DFT results

[EV93] α-HoSF, (100)-oriented surface, 3.7 Å thick layer: net magnetic moment = 1.33 μB per atom
[r2SCAN+D3(BJ)] BeCdSe2 (Pmc21), (010) surface, 7.0 Å film: surface energy = 0.57 J/m²
[PBEsol] Sn3GaPt2Sr2 (P1): lattice constant a = 4.358 Å, lattice constant b = 6.157 Å, lattice constant c = 7.491 Å, density = 8.756 g/cm³, mean distance to the nearest neighbour = 2.814 Å, mean distance from Ga to its 3 nearest neighbours = 2.633 Å
[LDA] Fe2B2O5 (P-1): density of states within about 0.4 eV of the Fermi level = 0.237 states/eV per atom, spin polarisation near the Fermi level = -99.62 %, largest spin moment on one atom = 3.552 μB
[PBEsol] Mn6FePt (P4/mmm) (remark: doubtful): density of states within about 0.4 eV of the Fermi level = 1.010 states/eV per atom, spin polarisation near the Fermi level = 4.86 %, largest spin moment on one atom = 2.557 μB
[PBEsol] Y5TeSe5 (P-1), neutral yttrium-site vacancy (site 2 of 3), 33-atom simulation cell, with respect to the elemental phases: formation energy = 1.96 eV
[HSE06] Cu2Au7 (P-62m), neutral gold-site vacancy (11-fold site), in the gold-rich limit, using a cell of 27 atoms (remark: doubtful: it includes the strain energy of another functional's geometry): formation energy = 0.41 eV
[AM05] NiCo4WSi9 (R3m), neutral interstitial nickel, 45-atom simulation cell, with respect to the elemental phases (remark: doubtful: it includes the strain energy of another functional's geometry): formation energy = -0.30 eV
[HSE06] Zn2MgS2Te (Imm2), (100)-oriented surface, 4.0 Å thick layer: electron affinity = 2.90 eV
[PBEsol] SrCsSbBr6 (P312): volume = 43.0 Å³ per atom
[r²SCAN] CoFe3Mn2Sc2C2 (Fmmm) (remark: doubtful): density of states within about 0.4 eV of the Fermi level = 0.614 states/eV per atom, spin polarisation near the Fermi level = -33.23 %, largest spin moment on one atom = 2.884 μB, orbital moment of the most magnetic element = 0.009 μB, energy of mixing from ScMnCo2C and ScMnFe2C in the P4/mmm structure = 6.184 meV/atom
[PBEsol] PtNi3 (C2/m), (010) surface, 5.2 Å film: density of states within about 0.2 eV of the Fermi level = 1.928 states/eV per atom, spin polarisation near the Fermi level = -78.14 %, largest spin moment on one atom = 0.852 μB
[PBEsol] In3Zn3Zr2 (Pmmm), hafnium incorporated on the zirconium sublattice, 1-in-8 replacement: density of states within about 0.4 eV of the Fermi level = 0.284 states/eV per atom
[PBEsol] YZrAs, (100) film, about 8 Å thick (on the ordered crystal's own axes), with Er for the outermost Y: work function = 3.48 eV
[r²SCAN] Cu2Al2Ti (R-3m) (remark: doubtful: it includes the strain energy of another functional's geometry): formation energy = -0.20 eV per atom
[r²SCAN] Fe3Ge (Fm-3m), platinum incorporated on the iron sublattice (next to 8 Fe), with 4.17% platinum: density of states within about 0.4 eV of the Fermi level = 0.832 states/eV per atom, spin polarisation near the Fermi level = -55.48 %, net spin moment of the cell = 55.43 μB, largest spin moment on one atom = 2.682 μB
[r2SCAN+D3(BJ)-ATM] Cs8SeCl5Br2 (C2/m), close dopant pair (remark: doubtful: it includes the strain energy of another functional's geometry): interaction energy of the pair (negative for attraction) = -0.044 eV
[PBEsol] Zn3Ni2Zr (P6/mmm): density of states within about 0.4 eV of the Fermi level = 0.582 states/eV per atom
[r²SCAN] ordered CaPt2Sn0.5Si1.5 (P-4m2), neutral silicon-site vacancy (5-fold site), 30-atom supercell: mean outward shift of the defect site's first shell of neighbours = 0.070 Å, largest shift of a host atom = 0.423 Å
[r²SCAN] GaAlGe2O7 (Cc): formation energy = -2.22 eV per atom
[r2SCAN+SOC] CuCo3S8 (R-3), tellurium incorporated on the sulfur sublattice (next to 3 Co and 1 S), 1-in-16 replacement: density of states within about 0.4 eV of the Fermi level = 0.548 states/eV per atom
[PBEsol] Al3PtCo2 (P4/mmm), (110)-oriented surface, 7.9 Å thick layer: surface energy = 2.20 J/m²
[r²SCAN] VSi2 (I4/mmm), tin incorporated on the silicon sublattice, 1-in-18 replacement: density of states within about 0.4 eV of the Fermi level = 0.412 states/eV per atom
[r²SCAN] Zr2Co6B (Fm-3m), neutral Zr vacancy, 36-atom cell, from the pure elements: formation energy = 4.63 eV
[LDA] TeSe2 (C2), atomically thin sheet, 5-layer: ionization potential = 5.26 eV
[HSE06] ordered In0.25Al0.75As0.5Sb0.5 (P3m1), tin incorporated on the arsenic sublattice (next to 4 Al), 1-in-8 replacement (remark: doubtful: it includes the strain energy of another functional's geometry): substitution energy = 1.86 eV
[HISS] CsClF (I4/mmm) (remark: doubtful): hole mass (harmonic mean over directions) = 5.292 m_e
[HSE06+D3(BJ)] ordered MoS1.75Te0.25 (Cm), neutral tellurium antisite on the sulfur site (site 5 of 7), 24-atom simulation cell, with respect to the elemental phases (remark: doubtful: it includes the strain energy of another functional's geometry): formation energy = 0.88 eV
[HSE06] Ta2Ti (I4/mmm): calculated band gap = 0.00 eV
[r²SCAN] GaAgLa6 (I4/mmm), (100)-oriented surface, 13.3 Å thick layer: mean distance to the nearest neighbour = 3.253 Å, distance between the film's outermost nuclei = 10.93 Å, shortest distance between two atoms = 3.143 Å
[HSEsol] ZnCu2SiSSe3 (Cm), (010)-oriented surface, 7.7 Å thick layer: electron affinity = 3.86 eV
[rev-vdW-DF2] ordered Al0.75Ga0.25Se0.5S0.5 (Cm): hole mass (harmonic mean over directions) = 0.440 m_e